Computed values

We ran r2SCAN+rVV10 on Ga1 Pt1 Sr2 in R3m and found that its modulus of rigidity is 8 GPa and its Young's modulus is 21 GPa. When Na1 O8 Ta4 in Cm is calculated with r²SCAN, the modulus of rigidity is 109 GPa and the Young's modulus is 272 GPa. When Ge4 Ni3 Pd1 in P21/m is calculated with r²SCAN, the modulus of rigidity is 64 GPa and the Young's modulus is 169 GPa. When Sc3RuC4 in Immm is calculated with PBEsol, the modulus of rigidity is 121 GPa and the Young's modulus is 302 GPa. When As2 Cd1 Pd7 in I4/mmm is calculated with r²SCAN, the modulus of rigidity is 40 GPa and the Young's modulus is 109 GPa. We ran r²SCAN on La1 Mo1 O4 in C2/c and found that its modulus of rigidity is 52 GPa and its Young's modulus is 137 GPa. When P1 Ti1 V1 in Pnma is calculated with r²SCAN, the modulus of rigidity is 126 GPa and the Young's modulus is 311 GPa. When Ge1 Nb2 Te4 in P21/c is calculated with r2SCAN+rVV10, the modulus of rigidity is 26 GPa and the Young's modulus is 64 GPa. When Hf1 Re1 W1 in Imma is calculated with r²SCAN, the modulus of rigidity is 90 GPa and the Young's modulus is 241 GPa. When Ba2 In3 Pt1 in Cm is calculated with r²SCAN, the modulus of rigidity is 16 GPa and the Young's modulus is 41 GPa. We ran r2SCAN+rVV10 on Ba1 Hg1 Na2 Sb2 in Pmc21 and found that its modulus of rigidity is 14 GPa and its Young's modulus is 36 GPa. When Al8 Mn4 Zr1 in I4/mmm is calculated with r²SCAN, the modulus of rigidity is 82 GPa and the Young's modulus is 197 GPa.